Simulation summary

| Formula | Symmetry | Case | Theory | Remark | Result |
|---|---|---|---|---|---|
| monoclinic HfO2 | P21/c | Ba on Hf's site, net spin 1 μB at charge +1 and 0 μB at charge 0 | DD-r2SCAN | the host also self-traps holes; such values missed their lab check | vertical absorption energy for exciting a valence band electron to the defect at charge +1 2.64 eV |
| Ag (silver) | Fm$\bar{3}$m | vacancy-trapped hydrogen, H coordinated by 5 Ag | DFT-r2SCAN | - | Bader charge on H -0.20 e; QTAIM atomic basin volume of H 4.8 Å³ |
| Al3Sc | Pm-3m | Ar on Al's site | r2SCAN + defect scattering theory | not checked against measurements | Δρ$_{0}$/c in the dilute limit 24.6 μΩ cm per at.% |
| α-cristobalite SiO$_{2}$(101) with a single-silanol density of 4.9 nm⁻² | - | band of the torsion of OH bonded to Si (one mode per cell) at the reacting site after the step O-HfCl3* + NH3 → O-HfCl2(NH2)* + HCl (earlier: HfCl4 binds at O-H and loses Cl as HCl), simulation cell of 1.6 nm² | DFT-PBEsol | not checked against measurements; the product may have lower forms | infrared intensity per cell for polarization perpendicular to the surface 2.3 km/mol |
| the gas-phase reaction SeEt2 + HF → SeEtF + C2H6 | - | - | r2SCAN-D4//PBE0-D3(BJ) | not checked against measurements; the barrier from the reactants' complex may be much higher | ΔH‡ (298 K), one step, relative to separated reactants 262.0 kJ/mol |
| thermal ALD of Mo on Mo(110) from MoO2Cl2, then N2H4 | - | doses: 10 Pa for 2 s then 100 Pa for 10 s, with 5 s purges | a mean-field microkinetic model on RPBE//rev-vdW-DF2 (worse than guessing on published processes) | this model missed its lab check; saturation is unsure, as dense layers rebuild the surface; no growth of Mo, with solid MoN favoured; that may be false, as this functional puts deposition too far uphill | net areal density of Mo atoms added per cycle at 100 °C 0.00 atoms/nm² |
| 4H-silicon carbide | - | phosphorus–nitrogen defect pair (P$_{C}$–N$_{C}$), 4H polytype, charge 0, Cs symmetry, atom: the defect's N, with 4 Si as neighbours | DFT-r2SCAN | - | largest principal self-force constant with all other atoms frozen 24.1 eV/Å²; self-force constant along the middle principal axis with the rest of the lattice frozen 14.5 eV/Å²; self-force constant along the softest principal axis with the rest of the lattice frozen 12.1 eV/Å² |
| clean (100)-oriented TiN surface | - | bis(ethylcyclopentadienyl)ruthenium adsorbed on a full inhibitor layer of pyridine (bound by pyridine → C5H4N* + ½ H2; 4.5 per nm²), lateral cell area 1.78 nm², under 10 Pa of gas | transition-state theory on optB88-vdW//r2SCAN+rVV10 | not checked against measurements; with estimated vibrations | log10 of the equilibrium fractional coverage by the intact molecule at 250 °C, ignoring reactions -7.0 |
| non-crystalline In-Ga oxide of metal composition In:Ga = 3:1 | - | O atom (bonded to 2 In and 1 Ga; 3.25 Å from the defect) at an O vacancy (charge 0; the missing O was bonded to 1 In and 2 Ga; nearest metals Ga at 1.6 Å, Ga at 1.9 Å, In at 2.0 Å, Ga at 3.2 Å and In at 3.2 Å) | DFT-r2SCAN | not checked against measurements; a learned potential made the glass; with the core hole its sign may differ | O 1s binding energy shift in the initial-state approximation, relative to the O mean in the pristine film 0.03 eV; initial-state oxygen 1s core-electron binding energy minus that of the same atom without the defect -0.07 eV |
| the reaction CHCHCCHO* → CHCHCCO* + H* on Ir(111) | - | - | optB88-vdW//rev-vdW-DF2 | the same calculation in rev-vdW-DF2 missed its lab check | E$_{TS}$ − E$_{IS}$, with the adsorbed reactant as initial state 0.71 eV |
| pair of neutral B and W atoms in vacuum | - | head-on approach along the lowest potential curve found, at the stated c.m. energy | scalar-relativistic r2SCAN | not checked against measurements | turning-point distance for a collision energy of 1000 eV 0.4152 Å; turning-point distance for a collision energy of 3000 eV 0.271 Å |
| O interstitial in amorphous InGaZnO$_{4}$ | - | incorporated as peroxide when the defect charge is 0, one O forming bonds of 1.95 and 2.16 Å to Ga, the other of 1.99 Å to Zn and 2.03 Å to Ga, Fermi level at the CB minimum, chemical potential set by ½O$_{2}$ | DFT-r2SCAN | a learned potential made the glass; not checked against measurements, and a related check on crystals missed; one site in one model | formation energy in charge state 0 0.28 eV |
| Si(100)-(2×1), with one H on each dimer atom | - | etch step (*Si)2Si(OH)2 + H2O(g) → (*Si)Si(OH)3 + *SiH (H2O breaking the Si-Si back bond; once the site has reacted with 1 H2O), 1.18 nm² cell | r2SCAN+rVV10 | this method missed its lab check on barriers | activation barrier relative to the adsorbed state 1.32 eV; energy of the transition state relative to the isolated reactants 0.82 eV; reverse barrier 1.73 eV |
| wurtzite indium nitride | - | zinc at an interstitial site, atoms exchanged with reservoirs of the pure elements | r2SCAN with HSE06 band edges | an unsure finite-size correction; a lower state may be missing; not checked against measurements | defect formation energy at mid-gap 0.35 eV; preferred defect charge q with the electron chemical potential at mid-gap 2 e |
| c-boron nitride | - | boron on the nitrogen site, defect charge of +2 | DFT-r2SCAN | such values missed their lab check | initial-state N 1s core-level binding energy shift relative to the pristine crystal, averaged over 2 atoms at 2.4 Å from the defect center (lower value of 2 inequivalent site types at that distance) 1.40 eV; initial-state N 1s core-level binding energy shift relative to the pristine crystal, averaged over 2 atoms at 2.4 Å from the defect center (higher value of 2 inequivalent site types at that distance) 1.52 eV; initial-state N 1s core-level binding-energy shift relative to the perfect crystal, averaged over 2 atoms 2.5 Å from the defect center 1.84 eV; initial-state N 1s core-level binding-energy shift relative to the perfect crystal, averaged over 2 atoms 2.6 Å from the defect center 1.13 eV; initial-state N 1s core-level binding-energy shift relative to the perfect crystal, averaged over 4 atoms 2.7 Å from the defect center 1.70 eV |
| AlN (amorphous) | - | reaction Al-N + H2O → Al-OH + H-N of one molecule with one Al-N bond, average of 2 typical bonds | rev-vdW-DF2 on r2SCAN+rVV10 geometries | the same calculation in r2SCAN+rVV10 missed its lab check on reaction energies; a learned potential made the glass; the search is unsure in glasses with a metal; many such bonds gave no path; at some sites the attacked bond doesn't fully break | energy of the product minus that of the free molecule plus the empty glass 1.15 eV |